Computed values

Al3Au4Sn (space group Im-3m, cubic)
functional: PET-OMat-S (machine-learned potential)
cell volume per atom: 18.3 Å³/atom

Na2CuAsS4 (space group I-42m)
functional: MACE-MPA-0 (machine-learned potential)
remark: doubtful: the cell is unstable against strain in DFT
C44: 2.58 GPa
ν_VRH: 0.405
longitudinal wave velocity of the polycrystalline aggregate: 4.018 km s⁻¹
polycrystalline transverse sound velocity: 1.604 km s⁻¹
θD from elastic constants: 188.1 K